Simulation summary

Cu$_2$ZrIn [#225], (111) surface plane
functional: DFT-r2SCAN
surface energy: 1.71 J/m²

BaSrZnTeO$_6$ [#216], (110) surface plane
functional: DFT-r2SCAN
surface energy: 1.11 J/m²

Ag$_3$BiSe$_4$ [#12], (110) surface plane
functional: DFT-r2SCAN
surface energy: 0.38 J/m²

Y$_3$MnCo$_8$ [#160], (10$\bar{1}$4) surface plane
functional: DFT-r2SCAN
surface energy: 1.76 J/m²

ZrOsGe [#189], (10$\bar{1}$1) surface plane
functional: DFT-r2SCAN
surface energy: 2.18 J/m²

Li8In3 [R-3m], (10-14) surface
functional: DFT-r2SCAN
surface energy: 0.67 J/m²

hexagonal Ce-Co-Cu compound CeCo3Cu2(10-10) surface [P6/mmm, no. 191]
functional: RPBE
surface energy: 1.37 J/m²

PtSe [P42/m], (121) surface
functional: r2SCAN+rVV10
surface energy: 1.13 J/m²

BaMg$_6$Si$_2$ [#12], (001) surface plane
functional: DFT-r2SCAN
surface energy: 0.69 J/m²

Ba3Mn2O8 [R-3m], (10-11) surface
functional: r2SCAN+rVV10
surface energy: 0.83 J/m²

Ti$_6$ZnSb [#187], (10$\bar{1}$0) surface plane
functional: DFT-PBEsol
surface energy: 1.77 J/m²

Nb$_5$Se$_4$ [#87], (310) surface plane
functional: DFT-r2SCAN
surface energy: 0.68 J/m²

AgBi2F12 [P-1], (10-2) surface
functional: r2SCAN+D4
surface energy: 0.23 J/m²

La$_6$GaSi$_2$ [#71], (100) surface plane
functional: r2SCAN+rVV10
surface energy: 1.05 J/m²

Mn2Fe5Al [R-3m], (01-18) surface
functional: DFT-r2SCAN
surface energy: 2.00 J/m²

UB12 [Fm-3m], (210) surface
functional: DFT-r2SCAN
surface energy: 3.16 J/m²

ZrZn [#221], (310) surface plane
functional: DFT-r2SCAN
surface energy: 2.02 J/m²

YNiZn [#189], (11$\bar{2}$0) surface plane, no spin
functional: DFT-r2SCAN
surface energy: 1.37 J/m²

NiAs-type chromium antimonide, (11$\bar{2}$4) surface plane
functional: DFT-r2SCAN
surface energy: 1.03 J/m²

Ba$_7$Ca(O$_2$)$_8$ [#8], (11$\bar{1}$) surface plane
functional: DFT-r2SCAN
surface energy: 0.49 J/m²

TiRh$_3$ [#221], (221) surface plane
functional: DFT-r2SCAN
surface energy: 2.52 J/m²

orthorhombic lanthanum silver nitride La3AgN(001) surface [Pnma, no. 62]
functional: DFT-r2SCAN
surface energy: 0.86 J/m²

HfZr2N [C2221], (131) surface
functional: DFT-r2SCAN
surface energy: 2.00 J/m²

BiTeSe4 [P2/m], (100) surface
functional: r2SCAN+D3
surface energy: 0.20 J/m²